Relaxed structures from a DFT study of the aqueous cleavage of the Si-O bond of Si(OH)3-OHf(OH)3 (a cluster model of a silicate of Hf) by H3PO4; 3 further explicit waters

They can include metastable forms and fragments. Learned potentials proposed many of the starting structures.

An intermediate (15 H, 1 Hf, 14 O, 1 P and 1 Si atoms, singlet), relaxed in B3LYP-D4 in a continuum of water:
32
pbc="F F F"
O -0.569 -2.475 -1.209
Hf -0.65 -0.282 -1.558
O -0.369 1.889 -1.773
O 1.581 -0.375 -1.98
O 0.067 -0.126 0.318
Si -0.076 0.462 1.813
O 0.246 -0.508 3.117
O -1.052 1.786 2.059
O -1.923 -0.536 1.866
O 3.306 2.821 1.462
P 2.232 1.937 0.642
O 1.337 2.862 -0.159
O 2.963 0.895 -0.171
O 1.455 1.322 1.86
O -2.517 -0.092 -0.777
O -1.178 -3.157 1.31
O -1.024 -0.567 -3.478
H -0.989 -3.078 -1.843
H -0.237 2.257 -2.66
H 1.908 -0.139 -2.862
H 1.141 -0.392 3.47
H -0.567 2.624 2.056
H -1.731 -1.501 1.809
H -0.406 -3.443 1.825
H -0.792 -2.796 -0.289
H 2.151 0.121 -1.3
H -2.344 -0.341 0.988
H -3.347 -0.126 -1.271
H 0.334 2.313 -1.145
H -1.829 -3.87 1.411
H -1.075 -0.75 -4.42
H 3.955 3.261 0.888

An intermediate (15 H, 1 Hf, 14 O, 1 P and 1 Si atoms, singlet), relaxed in B3LYP-D4 in a continuum of water:
32
pbc="F F F"
O -1.806 0.376 0.848
Hf 0.028 0.287 2.196
O -0.614 -1.638 2.562
O -0.887 1.286 3.626
O 0.908 -0.791 0.301
Si 0.227 -1.756 -0.916
O -1.427 -1.586 -1.098
O -0.135 -2.955 0.493
O 1.04 -3.01 -1.622
O 1.912 1.191 -1.085
P 1.089 0.864 -2.324
O -0.053 1.78 -2.644
O 2.037 0.88 -3.62
O 0.625 -0.635 -2.205
O 0.565 2.137 1.009
O -1.566 2.598 -0.6
O 1.859 0.223 2.957
H -1.906 -0.372 0.217
H -0.771 -3.663 0.304
H -1.805 1.534 3.795
H -1.682 -1.07 -1.878
H -0.395 -2.5 1.399
H 1.433 -2.787 -2.478
H -2.206 3.282 -0.843
H -1.879 1.201 0.292
H 2.835 0.332 -3.532
H -0.213 2.567 0.577
H 1.161 1.924 0.233
H -1.488 -1.792 2.951
H -1.063 2.345 -1.425
H 2.683 -0.157 2.624
H 1.497 -0.094 -0.115

The reactants' complex (15 H, 1 Hf, 14 O, 1 P and 1 Si atoms, singlet), relaxed in B3LYP-D4 in a continuum of water:
32
pbc="F F F"
O -0.816 -1.141 1.796
Hf 0.069 0.934 1.681
O -0.95 1.568 3.257
O 1.196 2.562 1.228
O -1.233 1.263 0.199
Si -1.75 1.058 -1.31
O -2.52 2.433 -1.764
O -2.786 -0.195 -1.483
O -0.46 0.731 -2.3
O -1.342 -2.254 -0.519
P -0.111 -2.672 -1.298
O -0.23 -4.191 -1.783
O -0.071 -1.884 -2.683
O 1.192 -2.563 -0.56
O 1.514 0.096 3.224
O 1.818 1.89 -1.351
O 1.573 -0.18 0.447
H -0.403 -1.796 2.38
H -0.884 1.546 4.22
H 1.894 2.917 1.797
H -2.869 2.491 -2.665
H -2.397 -1.055 -1.176
H 0.388 1.188 -2.068
H 2.53 2.344 -1.826
H -1.031 -1.609 0.928
H -0.179 -0.893 -2.588
H 2.404 -0.214 2.992
H 1.545 0.415 4.141
H -1.078 -4.413 -2.205
H 1.679 2.374 -0.498
H 1.425 -1.113 0.099
H 1.881 0.364 -0.312
